Computed values

PBEsol run on Pd7Au5 (100) surface (space group C2/m), 19.2 Å film finished: work function = 5.37 eV
HSE06 run on MgRuCoGe (space group F-43m), (110) surface, 18.8 Å film (remark: doubtful: it includes the strain energy of another functional's geometry) finished: surface energy = 1.86 J/m²
r2SCAN run on SrHgSn (space group Cmc21), neutral Sr vacancy, 24-atom cell, from the pure elements finished: formation energy = 2.70 eV
r2SCAN run on MoIr2 (101) surface (space group I41/amd), 7.6 Å film finished: density of states within about 0.2 eV of the Fermi level = 1.001 states/eV per atom
r2SCAN run on TaAu, (101) film, about 8 Å thick ({221} on the underlying cubic axes), with Pd for the outermost Au finished: density of states within about 0.2 eV of the Fermi level = 0.437 states/eV per atom
r2SCAN run on Ta5NbCd4 (space group Cmmm) finished: density = 12.52 g/cm³, mean distance to the nearest neighbour = 2.853 Å, lattice constant a = 4.798 Å, lattice constant b = 16.68 Å, lattice constant c = 4.798 Å, mean distance from Ta to its 8 nearest neighbours = 2.870 Å
DD-r²SCANH run on rock-salt barium oxide, Ba-site Zr, 1 in 16 finished: calculated gap between filled and empty levels = 0.000 eV
PBEsol run on CsRb2Au3As2 (space group R-3m) finished: bulk modulus = 23 GPa
r2SCAN run on Sc2AsPO8 (space group Amm2) finished: shear modulus (Hill average) = 56.91 GPa, Young's modulus (Hill average) = 141.9 GPa, energy of mixing from ScPO4 and ScAsO4 in the Cmcm structure = 7.275 meV/atom, Poisson's ratio (Hill average) = 0.247, longitudinal speed of sound in a polycrystal = 6.815 km/s, transverse speed of sound in a polycrystal = 3.951 km/s
PBEsol run on Ta5Ru6Ni (space group Immm), (001) surface, 12.8 Å film finished: surface energy = 2.81 J/m²
HSE06 run on VS (vanadium monosulfide) (space group P-6m2), neutral H interstitial, 36-atom cell, S-rich (remark: doubtful: it includes the strain energy of another functional's geometry) finished: formation energy = 0.50 eV
rMS-RPBEl run on chalcopyrite GaAlAs2 (space group I-42d), neutral antisite Ga on the As sublattice, 40-atom cell, from the pure elements (remark: doubtful: it includes the strain energy of another functional's geometry) finished: formation energy = 2.92 eV